Calculated properties

1. RuIr$_2$Co$_2$ intermetallic, (0001) film, thickness: approx. 10 Å, indexing: ordered cell, substitution: Ag for outermost Ir: PBEsol+SOC workfunction 4.68 eV
2. Nb3WMo8 [Immm], (001) surface, 14.2 Å film: r2SCAN meta-GGA workfunction 4.09 eV
3. Ti3Ni3GeSi2 [P-62m], (10-10) surface, 15.8 Å film: DFT (PBEsol) workfunction 3.67 eV
4. Au$_2$Cu$_2$Sn$_3$Bi intermetallic [P3m1], (11$\bar{2}$0) surface plane, d$_{slab}$ = 6.4 Å: DFT-LDA workfunction 4.47 eV
5. Ag8Al3 [C2/m], (100) surface, 8.8 Å film: rev-vdW-DF2 workfunction 4.47 eV
6. Hf4NbC2N3 [Cm], (010) surface, 6.8 Å film: DFT (PBEsol) workfunction 2.73 eV
7. MgPd6Zn5 [Cmmm], (010) surface, 18.4 Å film: vdW-DF3-opt1 workfunction 4.69 eV
8. Sc$_5$PS$_4$(001) slab [Immm], d$_{slab}$ = 9.1 Å: r2SCAN meta-GGA workfunction 2.95 eV
9. TaIrAl intermetallic [P$\bar{6}$2m], (10$\bar{1}$0) surface plane, d$_{slab}$ = 6.4 Å: HSE06 hybrid DFT workfunction 4.46 eV
10. La$_3$P$_2$S(11$\bar{2}$0) slab [P$\bar{3}$m1], d$_{slab}$ = 6.3 Å: WC workfunction 2.63 eV
11. Ag$_4$CuAl$_3$ intermetallic [P2/m], (110) surface plane, d$_{slab}$ = 4.9 Å: r2SCAN+D4+SOC workfunction 4.46 eV
12. ZrTa$_2$Ir$_2$Ga$_2$ intermetallic [R$\bar{3}$m], (10$\bar{1}$1) surface plane, d$_{slab}$ = 3.7 Å: DFT-LDA workfunction 4.53 eV
13. BaNiGa$_2$ intermetallic [R$\bar{3}$m], (11$\bar{2}$0) surface plane, d$_{slab}$ = 10.4 Å: HSE06 hybrid DFT workfunction 3.02 eV
14. Ba$_2$Sr$_3$Ca$_4$ intermetallic [C2/m], (100) surface plane, d$_{slab}$ = 8.3 Å: r2SCAN meta-GGA workfunction 2.56 eV
15. GeSbTe$_3$ [P2$_1$/m], sheet, 2L: r2SCAN+rVV10 workfunction 5.01 eV
16. Au2Zn2Al [Cmc21], (100) surface, 8.7 Å film: DFT (PBEsol) workfunction 4.69 eV
17. La$_3$IrNi$_2$Zn$_3$ intermetallic [P$\bar{6}$2m], (10$\bar{1}$0) surface plane, d$_{slab}$ = 12.3 Å: HSE06 hybrid DFT workfunction 2.59 eV
18. WNi2Cu [P4/mmm], (110) surface, 7.5 Å film: WC workfunction 4.76 eV
19. Ta$_2$CN(11$\bar{2}$0) slab [P$\bar{6}$m2], d$_{slab}$ = 7.4 Å: r2SCAN meta-GGA workfunction 4.51 eV
20. ScPdIn$_2$ intermetallic [C2/m], (110) surface plane, d$_{slab}$ = 6.7 Å: r2SCAN+D3(BJ) workfunction 4.05 eV
21. IrIn2 [I4/mcm], (101) surface, 10.7 Å film: DFT (PBEsol) workfunction 4.37 eV
22. SrCa$_2$Mg$_2$Ga$_2$ intermetallic [R$\bar{3}$m], (11$\bar{2}$0) surface plane, d$_{slab}$ = 4.8 Å: HSE06 hybrid DFT workfunction 2.90 eV
23. CaLa$_5$ intermetallic [P4/mmm], (110) surface plane, d$_{slab}$ = 7.7 Å: r2SCAN+SOC workfunction 2.81 eV
24. HfTaNb [I4mm], (100) surface, 6.7 Å film: HISS workfunction 3.36 eV
25. CrPd$_2$Au$_6$ intermetallic [C2/m], (010) surface plane, d$_{slab}$ = 4.0 Å: WC (remark: not the ground state) workfunction 5.03 eV
26. Sc2Ag3 [I4/mmm], (110) surface, 9.8 Å film: DFT-LDA workfunction 4.15 eV
27. LaPdIn2 [Cmcm], (001) surface, 7.5 Å film: DFT (PBEsol) workfunction 3.85 eV
28. PtPd$_4$Cu$_4$ intermetallic [I4/mmm], (100) surface plane, d$_{slab}$ = 8.0 Å: DFT-LDA workfunction 5.01 eV
29. In2PSb [Amm2], (110) surface, 6.4 Å film: HSE06 hybrid DFT workfunction 4.28 eV
30. LaFeCN [P4/nmm], (100) surface, 5.4 Å film: BLYP (remark: doubtful) workfunction 2.19 eV
31. TiTa$_8$ intermetallic [I4/mmm], (110) surface plane, d$_{slab}$ = 13.9 Å: SOGGA workfunction 4.83 eV
32. lutetium scandium oxide LuScO$_2$ [R$\bar{3}$m], (11$\bar{2}$0) surface plane, d$_{slab}$ = 8.6 Å: DFT-LDA workfunction 2.88 eV